DFT results

| compound | space group | case | method | remark | result | experimental value |
|---|---|---|---|---|---|---|
| BaAuCdGe2 | I-4m2 | - | DFT-PBEsol | - | formation energy from the elements -0.47 eV atom⁻¹ | - |
| Ni5TlP | P4/mmm | - | DFT (LDA) | - | cell volume per atom 12.0 Å^3/atom | - |
| Sr₂ZnO₂I₂ | No. 12 | - | DFT-PBEsol | - | compression modulus 36 GPa | - |
| TiVO4 | Pmc21 | on the lattice of NbVO4 | HSEsol | - | net spin moment 0.17 μB/atom | - |
| V₅AgC₂ | No. 71 | - | r2SCAN+SOC | - | density of states within about 0.2 eV of the Fermi energy 0.571 states/eV per atom | - |
| TiWCo₅RuAl₄ | No. 47 | - | DFT-r2SCAN | - | net spin moment 0.25 μB/atom | - |
| CrV₂CN₂ | No. 69 | -1% equibiaxial strain in (001) | DFT-r2SCAN | doubtful | density of states within about 0.4 eV of the Fermi energy 0.528 states/eV per atom; largest single-site spin moment (m_max) 1.908 μ_B; E_strain 3.122 meV per atom; average in-plane stress (σxx + σyy)/2 (tensile > 0) -5.874 GPa | - |
| Ba₂Sr₄N₃H₃ | No. 12 | +1% equibiaxial strain in (010) | DFT (LDA) | - | calculated minimum direct band gap 1.717 eV | - |
| C₇H₄NiO₂S₇ | No. 15 | - | r2SCAN+D3(BJ) | - | calculated minimum direct band gap 0.703 eV | - |
| TiNi2Al | Fm-3m | - | PET-OMat-S (machine-learned potential) | - | cell volume per atom 12.7 Å^3/atom | - |
| Pt3O8 | R-3 | +2% biaxial strain in the (0001) plane | revTPSS | - | density of states within about 0.4 eV of the Fermi energy 0.656 states/eV per atom | - |
| Co₄CuAg | No. 123 | - | PBEsol+SOC | - | density of states within about 0.2 eV of the Fermi energy 0.945 states/eV per atom; largest single-site spin moment (m_max) 1.635 μ_B; largest orbital moment magnitude on any atom 0.073 μ_B | - |
| Ga₆PAs₅ | No. 5 | ε = +3% along [100], all other strain components zero | DFT-r2SCAN | - | CBM effective mass 0.05 m₀ | - |
| Pd12NiSn3 | P4/mmm | - | optPBE-vdW | doubtful: the average over energy may be far from the value at the Fermi level itself, and can even change the other way | density of states within about 0.4 eV of the Fermi energy 0.838 states/eV per atom | - |
| wurtzite lithium bromide | No. 186 | pressure: 3 GPa | DFT-PBEsol | - | lattice parameter a 3.993 Å; length of lattice vector c 6.342 Å; crystallographic density Dx 3.294 g/cc; mean NN distance 2.421 Å; min. Br–1NN distance 2.421 Å; maximum distance from Br to its first-shell neighbors 2.430 Å | LiBr (rock salt, Fm-3m) at ambient pressure: density 3.47 g/cm³ (295 K, X-ray density) |
| VCu7 | Fm-3m | - | DFT-PBEsol | - | density of states within about 0.2 eV of the Fermi energy 0.645 states/eV per atom; spin polarisation in the vicinity of the Fermi level 25.84 %; G_Hill 52.30 GPa; VRH-averaged elastic modulus E 141.4 GPa; elastic stiffness coefficient c11 192.1 GPa; elastic stiffness coefficient c12 143.2 GPa | - |
| VWFe₂Co₈ | No. 115 | - | MACE-MPA-0 (machine-learned potential) | - | G_Hill 104.5 GPa; VRH-averaged elastic modulus E 272.8 GPa; elastic stiffness coefficient c11 381.2 GPa; elastic stiffness coefficient c12 147.1 GPa; elastic stiffness coefficient c13 174.3 GPa; elastic stiffness coefficient c33 352.5 GPa | - |
| Li₁₄Mn₂O₉ | No. 147 | (0001) in-plane biaxial strain of +3%, no out-of-plane cell relaxation | r2SCAN+rVV10 | - | net spin moment 0.40 μB/atom | - |
| Pd₆AuLi | No. 123 | - | DFT-PBEsol | - | density of states within about 0.2 eV of the Fermi energy 1.006 states/eV per atom; G_Hill 52.95 GPa; VRH-averaged elastic modulus E 143.8 GPa; elastic stiffness coefficient c11 210.1 GPa; elastic stiffness coefficient c12 151.3 GPa; elastic stiffness coefficient c13 146.9 GPa | - |
| SbNiF₆ | No. 148 | pressure: 4.5 GPa | SevenNet-l3i5 (machine-learned potential) | - | cell volume per atom 12.6 Å^3/atom | - |
| SeOI2 | Pmmn | - | DFT (LDA) | - | compression modulus 26 GPa | - |
| Pt₈Li | No. 139 | - | DFT-PBEsol | - | density of states within about 0.2 eV of the Fermi energy 1.002 states/eV per atom; G_Hill 100.7 GPa; VRH-averaged elastic modulus E 266.9 GPa; elastic stiffness coefficient c11 405.6 GPa; elastic stiffness coefficient c12 152.7 GPa; elastic stiffness coefficient c13 206.4 GPa | - |
| PtCo₃B₂ | No. 42 | - | DFT-PBEsol | - | calculated bandgap 0.00 eV | - |
| Ti₂BiAs | No. 166 | - | DFT-r2SCAN | - | crystallographic density Dx 7.806 g/cc; mean NN distance 2.637 Å; lattice parameter a 3.785 Å; length of lattice vector c 19.52 Å; ⟨d⟩ from the Ti site to its 3 NNs 2.536 Å | - |
| Gd₂NiZn₃ | No. 25 | - | DFT-PBEsol | - | formation energy from the elements -0.37 eV atom⁻¹ | - |
| LiGe2P3 | Imm2 | - | DFT-PBEsol | - | formation energy from the elements -0.16 eV atom⁻¹ | - |
| Co₃CuAl₃ | No. 160 | - | PBEsol+DMFT | - | calculated bandgap 0.00 eV | - |
| Sc₂VAsO₈ | No. 38 | +2.25% equibiaxial strain in (001) | RS-DDH | - | calculated bandgap 5.65 eV | - |
| TiVN₂ | No. 166 | -2.4% [112̄0] uniaxial strain | GFN1-xTB (tight binding) | - | cell volume per atom 8.3 Å^3/atom | - |
| BaAg₂SnSi | No. 107 | - | DFT-r2SCAN | - | cell volume per atom 24.2 Å^3/atom | - |
| Si₇C | No. 6 | pressure: 2.5 GPa | DFT-PBEsol | - | cell volume per atom 16.8 Å^3/atom | - |
| Fe₅Sn | No. 164 | -3% equibiaxial strain in (0001) | v2-sregTM | - | density of states within about 0.2 eV of the Fermi energy 0.657 states/eV per atom; spin polarisation in the vicinity of the Fermi level -29.79 %; largest single-site spin moment (m_max) 2.411 μ_B | - |